DFT results

Crystal	Symmetry	Case	Theory	Remark	Result
MnP-type NiSi(010) / 7 N atoms nm⁻² / MnP-type NiSi(010)	-	bottom layer named first, in-plane close-packed directions parallel	PBEsol	the same calculation in r2SCAN missed its lab check; an idealized interface	W_sep at the weakest cut 2.47 J/m^2
neutral Ar atom interacting with a neutral Ca atom in vacuum	-	lowest electronic state found, relative to the separated-atom limit	scalar-relativistic Hartree-Fock	not checked against measurements	energy relative to the separated atoms at R = 1.1 Å 71.46 eV; energy relative to the separated atoms at R = 1.2 Å 52.51 eV; energy relative to the separated atoms at R = 1.3 Å 38.34 eV; energy relative to the separated atoms at R = 1.4 Å 28.10 eV; energy relative to the separated atoms at R = 1.5 Å 20.51 eV; energy relative to the separated atoms at R = 1.6 Å 14.86 eV
amorphous Al2O3 with 7.2 OH/nm²	-	reaction Mo(cht)(CO)3 → Mo(cht)(CO)2* + CO (Mo(cht)(CO)3 = tricarbonyl(cycloheptatriene)molybdenum) at a full inhibitor layer of ethanol (bound by EtOH + OH* → C2H5O* + H2O; 5.4 per nm²), less one molecule per cell,, 1.11 nm² surface unit cell	ωB97M-V//r²SCAN+rVV10	not checked against measurements; from a constrained structure, not a true saddle; one patch of a glass that a learned potential made; the slab has a lower form	saddle-point energy relative to the isolated reactants 1.95 eV; transition-state energy relative to the adsorbed state 2.97 eV; TS energy on the inhibited surface relative to that on the uninhibited surface, each at its best site 1.77 eV
Cu	Fm-3m	Ru-N pair (Ru on Cu's site and interstitial N), 108-site supercell, 3.12 Å apart, sharing 3 host neighbours, N beside 6 Cu	RPBE on rescaled r²SCAN geometries	not checked against measurements	binding energy of the complex (positive if association is favoured) -0.102 eV